Relaxed structures from a DFT study of interstitial H near the interface of orthorhombic HfO2(100) on amorphous Al2O3

They can include metastable forms and reference structures, such as a clean host or a free molecule. Learned potentials proposed many of the starting structures, and made any amorphous part.

A periodic cell (Al108HHf100O362, charge -1), relaxed in HSE06:
571
Lattice="11.312 11.2991 0 -11.2096 11.2991 0 0 0 24.4026" pbc="T T T"
O -4.123 15.245 0.025
O 7.141 15.245 0.033
O -7.654 8.147 0.111
O 3.606 8.15 0.116
O -3.769 8.66 0.109
O 7.479 8.676 0.12
O -6.775 10.737 0.088
O 4.483 10.741 0.093
O -5.037 12.892 0.082
O 6.231 12.887 0.089
O 1.38 3.396 0.152
O -2.671 6.089 0.159
O 1.415 14.691 0.156
O -6.533 15.776 0.237
O 4.729 15.771 0.232
O -2.626 17.394 0.159
O -1.214 10.038 0.378
O 10.047 10.044 0.374
O -0.172 6.454 0.526
O -9.446 10.954 0.524
O 1.808 10.952 0.534
O -2.242 13.482 0.513
O 9.011 13.479 0.5
O -0.125 17.751 0.527
Hf -4.864 11.068 0.932
Hf 6.399 11.061 0.934
Hf 4.183 17.664 1.05
Hf -2.431 4.233 1.135
Hf 4.132 6.37 1.057
Hf -9.308 12.955 1.114
Hf 1.95 12.955 1.119
Hf -2.383 15.534 1.132
Hf -0.199 8.319 1.216
Hf -0.15 19.617 1.209
Hf 1.07 5.062 1.412
Hf 1.117 16.36 1.413
Hf -3.733 7.189 1.496
Hf -8.015 9.695 1.455
Hf 3.244 9.698 1.461
Hf -1.366 11.916 1.549
Hf 9.895 11.918 1.547
Hf -5.689 14.33 1.459
Hf 5.571 14.327 1.457
Hf -3.686 18.492 1.5
O -7.445 13.105 1.812
O 3.812 13.105 1.816
O -3.118 10.903 1.963
O 8.143 10.907 1.967
O -0.658 4.032 2.072
O 1.541 8.558 2.072
O -0.613 15.336 2.079
O 1.59 19.859 2.066
O -5.353 6.155 2.219
O 5.904 6.158 2.227
O -1.832 7.902 2.408
O -1.782 19.205 2.406
O 0.436 1.149 2.48
O 2.802 5.631 2.518
O -6.171 10.182 2.451
O 5.089 10.18 2.456
O 0.486 12.448 2.487
O -3.914 14.708 2.545
O 7.347 14.704 2.543
O 2.854 16.929 2.513
O -7.402 7.968 2.713
O 3.859 7.969 2.72
O -5.161 12.51 2.679
O 6.097 12.508 2.683
O 1.633 3.389 2.761
O -2.918 5.646 2.776
O -0.713 10.236 2.846
O 1.68 14.688 2.764
O -2.869 16.948 2.778
O -0.663 21.539 2.842
O 0.403 6.365 3.116
O -4.167 8.511 3.106
O 7.093 8.512 3.114
O -8.598 10.884 3.129
O 2.661 10.884 3.137
O 0.453 17.665 3.115
O -1.83 13.056 3.222
O 9.431 13.059 3.216
O -6.327 15.228 3.223
O 4.934 15.228 3.22
Hf -2.481 9.622 3.683
Hf 8.781 9.624 3.686
Hf -6.869 11.935 3.704
Hf 4.39 11.934 3.709
Hf -0.145 2.883 3.76
Hf -4.681 5.109 3.842
Hf 2.119 7.402 3.774
Hf -0.097 14.185 3.763
Hf -4.63 16.41 3.846
Hf 2.171 18.7 3.768
Hf 3.068 4.072 4.106
Hf -1.406 6.342 4.067
Hf -5.942 8.618 4.077
Hf 5.319 8.619 4.085
Hf -10.443 10.853 4.094
Hf 0.814 10.857 4.101
Hf -3.672 13.133 4.069
Hf 7.589 13.129 4.067
Hf 3.12 15.37 4.104
Hf -1.356 17.642 4.066
O 0.957 8.82 4.65
O -3.557 11.066 4.622
O 7.704 11.064 4.629
O -8.033 13.31 4.62
O 3.229 13.309 4.628
O 1.007 20.117 4.645
O -1.284 4.313 4.659
O -5.821 6.582 4.688
O 5.437 6.581 4.697
O -1.236 15.614 4.664
O 0.163 1.292 5.109
O 2.415 5.819 5.117
O -2.068 8.087 5.071
O -6.574 10.365 5.099
O 4.683 10.366 5.107
O 0.212 12.596 5.12
O 2.467 17.117 5.106
O -2.021 19.385 5.072
O -4.291 14.833 5.17
O 6.971 14.83 5.163
O -5.422 12.597 5.343
O 5.839 12.595 5.349
O 1.313 3.542 5.38
O -3.189 5.812 5.352
O -7.708 8.096 5.35
O 3.551 8.097 5.359
O -0.917 10.341 5.416
O 10.341 10.336 5.411
O 1.367 14.84 5.385
O -3.143 17.113 5.353
O -0.183 6.554 5.812
O -4.664 8.83 5.799
O 6.591 8.83 5.809
O -9.174 11.055 5.829
O 2.083 11.057 5.84
O -2.409 13.327 5.827
O 8.858 13.325 5.821
O -6.887 15.587 5.84
O 4.378 15.587 5.834
O -0.133 17.855 5.81
Hf -2.544 4.071 6.386
Hf 4.214 6.346 6.39
Hf -0.29 8.606 6.382
Hf -4.768 10.864 6.367
Hf 6.487 10.863 6.377
Hf -9.263 13.086 6.382
Hf 1.998 13.089 6.392
Hf -2.495 15.375 6.394
Hf 4.268 17.643 6.384
Hf -0.241 19.901 6.38
Hf 0.965 5.127 6.715
Hf -3.519 7.397 6.698
Hf -8.005 9.66 6.726
Hf 3.254 9.663 6.736
Hf -1.26 11.922 6.719
Hf 9.995 11.913 6.712
Hf -5.733 14.163 6.732
Hf 5.523 14.163 6.733
Hf 1.015 16.428 6.713
Hf -3.471 18.693 6.703
O -5.196 6.234 7.233
O 6.055 6.237 7.247
O -0.721 3.966 7.291
O 1.533 8.546 7.287
O -2.969 10.782 7.296
O 8.285 10.78 7.308
O -7.44 13.003 7.287
O 3.817 13.006 7.299
O -0.672 15.266 7.291
O 1.585 19.855 7.281
O 0.469 1.119 7.709
O 2.737 5.652 7.697
O -1.75 7.931 7.742
O 0.526 12.424 7.729
O -3.963 14.708 7.746
O 7.297 14.703 7.728
O 2.784 16.956 7.675
O -1.705 19.229 7.744
O -6.209 10.174 7.771
O 5.047 10.175 7.783
O 1.617 3.379 8.023
O -2.829 5.648 7.956
O -7.357 7.923 7.962
O 3.895 7.926 7.972
O -0.633 10.169 8.008
O -5.08 12.446 8.003
O 6.175 12.446 8.016
O 1.663 14.687 8.04
O -2.787 16.951 7.95
O -0.592 21.462 8.003
O 0.399 6.267 8.444
O -4.086 8.489 8.438
O 7.164 8.479 8.45
O 0.45 17.56 8.44
O -8.556 10.758 8.488
O 2.7 10.759 8.501
O -1.824 13.056 8.48
O 9.434 13.056 8.473
O -6.311 15.262 8.476
O 4.949 15.271 8.472
Hf -0.182 2.846 9.019
Hf -4.639 5.128 8.976
Hf 2.124 7.365 8.983
Hf -2.424 9.682 9.048
Hf -6.828 11.878 9.021
Hf 4.427 11.881 9.039
Hf -0.137 14.171 9.037
Hf -4.599 16.438 8.988
Hf 2.181 18.658 8.98
Hf 8.836 9.668 9.057
Hf 3.099 3.999 9.35
Hf -1.404 6.365 9.335
Hf -10.421 10.755 9.29
Hf 0.836 10.793 9.302
Hf -1.353 17.653 9.338
Hf 5.379 8.542 9.392
Hf -5.875 8.553 9.374
Hf -3.628 13.139 9.404
Hf 7.637 13.128 9.405
Hf 3.148 15.299 9.363
O -5.862 6.517 9.794
O 5.342 6.5 9.807
O 0.947 8.778 9.909
O -8.015 13.259 9.917
O 3.23 13.26 9.929
O 0.992 20.058 9.902
O -1.212 4.34 9.983
O -3.567 11.114 9.95
O 7.7 11.108 9.968
O -1.229 15.623 9.958
O 2.434 5.726 10.22
O 2.559 17.048 10.194
O 0.203 1.191 10.268
O 0.242 12.524 10.292
O -4.236 14.877 10.33
O 7.085 14.878 10.302
O -1.985 8.101 10.387
O -1.941 19.384 10.395
O -3.211 5.862 10.514
O -6.517 10.314 10.475
O 4.732 10.309 10.488
O -3.187 17.165 10.505
O -7.709 8.048 10.611
O 3.512 8.043 10.629
O -0.981 10.405 10.605
O 10.281 10.376 10.607
O 1.308 3.466 10.687
O -5.487 12.636 10.678
O 5.773 12.641 10.697
O 1.355 14.819 10.749
O -4.511 8.86 10.995
O 6.74 8.852 10.999
O -0.127 17.873 11.136
O -0.19 6.596 11.169
O -9.149 10.894 11.161
O 2.091 10.916 11.184
O -2.383 13.307 11.161
O 8.907 13.307 11.158
O -6.882 15.532 11.208
O 4.45 15.521 11.181
Hf -9.344 12.861 11.488
Hf 1.9 12.909 11.514
Hf -2.664 4.137 11.622
Hf 4.082 6.269 11.599
Hf -0.245 8.725 11.621
Hf -2.63 15.439 11.621
Hf 4.189 17.557 11.561
Hf -0.202 19.987 11.643
Hf -4.761 10.822 11.675
Hf 6.503 10.81 11.686
Hf 0.795 5.035 11.868
Hf -3.402 7.388 11.933
Hf 0.832 16.392 12.026
Hf -3.352 18.683 11.952
Hf -7.869 9.516 12.072
Hf 3.369 9.528 12.082
Hf -1.243 11.926 12.17
Hf 10.013 11.886 12.158
Hf -5.899 14.028 12.18
Hf 5.344 14.023 12.22
O -5.346 6.792 12.323
O 5.873 6.798 12.316
O -0.853 4.091 12.629
O -0.829 15.357 12.629
O 2.354 5.899 12.708
O -2.869 10.639 12.679
O 8.405 10.602 12.69
O -7.816 13.259 12.723
O 3.438 13.287 12.74
O 2.565 17.107 12.7
O 1.592 19.798 12.688
O 1.488 8.508 12.759
O 0.394 1.618 12.9
O 0.436 12.931 12.929
O -4.133 14.663 12.929
O 7.134 14.68 12.931
O -2.942 16.962 13.046
O -2.951 5.681 13.07
O -1.611 8.06 13.093
O -0.21 10.309 13.091
O -1.55 19.333 13.127
O -0.129 21.591 13.081
O -6.05 9.784 13.154
O 5.185 9.782 13.155
O -5.128 12.223 13.177
O 6.161 12.213 13.188
O -7.436 7.714 13.373
O 3.791 7.693 13.387
O -3.884 8.212 13.816
O 7.348 8.197 13.812
O -1.868 1.941 13.89
Al -0.335 2.953 13.915
O 1.362 3.851 13.878
Al -5.64 7.763 13.858
Al 5.591 7.763 13.862
O -8.401 10.403 13.865
O 2.849 10.408 13.871
O -1.825 13.246 13.924
Al 2.187 18.415 13.926
Al 2.098 7.139 14.012
Al -0.291 14.278 13.959
O 1.395 15.144 13.967
O 0.429 17.569 13.958
Al 8.679 9.4 14.071
Al -2.617 9.48 14.052
O -6.811 15.067 14.107
O 4.443 15.082 14.127
Al 2.879 2.874 14.153
Al 1.182 9.882 14.166
Al 2.915 14.192 14.193
Al 1.248 21.171 14.156
Al -3.341 14.015 14.341
Al 7.936 14.005 14.328
O 0.31 6.342 14.426
Al -3.615 5.715 14.705
Al -1.128 7.323 14.7
Al -3.573 17.052 14.69
O -5.366 6.059 14.768
O 5.88 6.067 14.764
Al -4.861 11.624 14.801
Al 6.447 11.604 14.807
Al -0.887 18.542 14.857
Al -7.069 9.89 14.966
Al 4.195 9.926 14.97
Al 4.451 5.137 15.173
O -3.516 10.52 15.237
O 7.772 10.486 15.235
Al 4.466 16.476 15.165
O 1.585 19.653 15.19
O 2.742 5.792 15.329
O 1.57 8.392 15.26
O 2.759 17.156 15.332
O -3.21 4.119 15.387
Al 0.965 4.94 15.369
O -1.277 9.014 15.377
O -3.217 15.44 15.383
Al 0.913 16.425 15.425
O -1.203 20.305 15.392
O -6.001 8.486 15.453
O 5.23 8.497 15.458
O -4.277 13.106 15.475
O 7.029 13.089 15.47
O 2.481 13.278 15.514
O -8.869 13.395 15.533
O -0.507 15.245 15.549
O -0.498 3.848 15.555
O -10.483 10.925 15.61
O 0.755 10.928 15.612
O -2.372 6.563 15.705
O -2.376 17.894 15.694
O -6.234 11.261 15.78
O 5.068 11.27 15.785
H 0.003 17.877 16.142
O -8.054 9.841 16.479
O 3.206 9.929 16.486
Al 1.74 12.147 16.491
Al -9.556 12.19 16.477
Al -1.93 3.979 16.62
Al -0.3 9.92 16.564
Al -1.931 15.328 16.608
Al -0.234 21.213 16.564
O 4.419 4.855 16.926
Al 2.2 8.616 16.915
Al -3.089 10.272 16.929
Al 8.195 10.257 16.928
O 4.476 16.165 16.916
Al 2.221 19.833 16.871
Al -5.163 8.104 16.958
Al 6.083 8.12 16.962
O -2.216 2.323 17.245
O 1.15 5.213 17.193
Al -3.93 13.288 17.163
Al 7.349 13.273 17.161
O -2.179 13.646 17.21
O -3.434 8.598 17.298
O 7.816 8.599 17.316
O 1.285 16.337 17.292
Al 2.904 5.642 17.444
O -4.632 6.428 17.397
O -1.488 10.877 17.421
O 9.79 10.861 17.432
O -4.619 17.745 17.41
Al -6.953 10.912 17.456
Al 4.336 10.957 17.465
Al 2.968 16.891 17.505
Al -2.735 6.853 17.633
Al -2.701 18.153 17.618
O 0.479 1.397 17.72
O 3.073 7.362 17.741
O -3.933 11.602 17.748
O 7.335 11.587 17.739
O 0.545 12.686 17.712
O 3.113 18.623 17.749
O 0.712 9.141 17.788
O -8.438 11.897 17.823
O 0.752 20.38 17.771
O -5.944 9.361 17.891
O 5.303 9.378 17.897
O 2.841 11.917 17.868
O -4.808 14.498 17.917
O 6.466 14.494 17.887
Al -5.3 16.144 17.888
Al 5.967 16.132 17.875
O -2.303 5.058 17.963
O -2.333 16.359 17.969
Al -1.125 12.541 18.109
Al -1.181 1.206 18.163
O -0.979 7.136 18.231
O -0.972 18.377 18.343
Al 0.204 5.832 18.566
Al 0.273 17.094 18.56
O -6.189 11.548 18.984
O 5.093 11.577 18.993
Al -9.57 12.375 19.143
Al 1.689 12.382 19.159
O 3.08 5.331 19.268
Al 0.04 8.316 19.285
O 3.184 16.625 19.321
Al 0.08 19.575 19.292
O 1.2 6.976 19.466
Al -4.35 11.388 19.456
Al 6.922 11.393 19.451
O 1.259 18.245 19.472
Al -6.294 9.196 19.579
Al 4.963 9.203 19.585
O 5.896 16.226 19.64
O -1.126 2.083 19.742
O 1.654 2.83 19.718
O -3.313 6.787 19.703
Al 3.033 7.225 19.731
O -1.098 13.36 19.718
O 1.697 14.126 19.743
O -0.437 15.988 19.741
O -5.403 16.235 19.652
O -3.301 18.095 19.726
Al 3.091 18.512 19.737
O -0.461 4.715 19.754
O -6.297 7.459 19.847
O -8.064 9.165 19.818
O 3.189 9.181 19.815
Al -2.266 5.123 19.936
O 4.942 7.466 19.856
O -10.734 11.139 19.945
Al -2.229 16.435 19.924
O 0.525 11.146 19.966
O 8.755 11.453 20.05
O -1.473 8.874 20.122
O -2.542 11.437 20.097
O -1.427 20.177 20.132
Al 3.024 3.872 20.213
Al 3.072 15.161 20.242
O -3.177 3.681 20.3
Al -4.986 6.443 20.32
Al 6.251 6.448 20.333
O -4.88 9.958 20.34
O 6.385 9.965 20.341
O -4.477 12.92 20.343
O 6.808 12.919 20.349
O -6.8 14.12 20.286
O 4.471 14.124 20.306
O -3.138 14.982 20.302
Al 0.063 3.177 20.382
Al -6.778 12.369 20.415
Al 4.482 12.373 20.426
Al 0.089 14.46 20.375
Al -4.984 14.672 20.422
Al 6.289 14.669 20.438
O -8.464 11.847 20.49
O 2.798 11.854 20.512
Al -1.067 10.562 20.649
Al 10.207 10.554 20.644
Al -2.682 13.247 20.621
Al 8.598 13.253 20.623
Al -9.22 10.201 20.722
Al 2.039 10.212 20.735
O 0.819 8.906 20.96
O 0.868 20.197 20.953
Al -2.396 7.673 21.123
Al -2.361 18.973 21.113
O -1.936 17.279 21.547
O -1.983 5.973 21.55
O 3.015 7.153 21.793
O 3.071 18.445 21.795
O 2.497 4.279 21.911
O -6.227 11.6 21.947
O 2.536 15.57 21.93
O -3.549 8.693 22.026
O 7.709 8.695 22.036
O 5.036 11.603 21.954
O 0.198 2.743 22.092
O -4.87 6.24 22.058
Al -4.956 10.254 22.087
Al 6.305 10.258 22.09
O 0.226 14.03 22.09
O -4.841 17.545 22.07
O -5.055 14.823 22.247
O 6.23 14.815 22.256
O 0.461 6.326 22.435
Al 0.272 8.082 22.395
O -8.5 10.067 22.402
O 2.76 10.069 22.411
O -0.997 10.533 22.401
O 10.27 10.539 22.396
O -2.541 13.359 22.395
O 8.739 13.357 22.393
O 0.508 17.628 22.436
Al 0.316 19.383 22.393
O -5.99 8.865 22.544
O 5.268 8.87 22.545
Al 2.12 5.881 22.633
Al 2.166 17.178 22.635
Al -7.69 8.522 22.787
Al 3.569 8.525 22.792
Al 1.771 2.97 22.887
O -1.437 7.962 22.885
Al 1.798 14.259 22.89
O -1.389 19.264 22.898
Al -4.699 7.756 23.096
Al 6.556 7.762 23.104
Al -7.58 11.441 23.088
Al 3.679 11.445 23.092
Al -1.245 5.985 23.279
Al -4.009 13.796 23.33
Al -1.202 17.288 23.274
Al -1.125 2.465 23.405
Al -2.448 9.552 23.389
Al 8.813 9.554 23.389
O -3.866 10.835 23.387
O 7.4 10.842 23.383
O -8.492 12.9 23.386
O 2.757 12.898 23.392
Al -1.091 13.761 23.409
Al 7.28 13.787 23.35
Al -5.197 16.273 23.386
Al 6.073 16.269 23.385
O -1.261 4.214 23.766
O 0.816 8.901 23.822
Al 0.261 10.644 23.797
O -1.219 15.515 23.764
O 0.868 20.203 23.818
Al 0.315 21.946 23.793
O -0.147 1.103 24.213
O -0.102 12.397 24.213
O -5.371 6.661 24.311
O 5.89 6.669 24.324
O 2.424 5.818 24.357
O 2.471 17.114 24.359
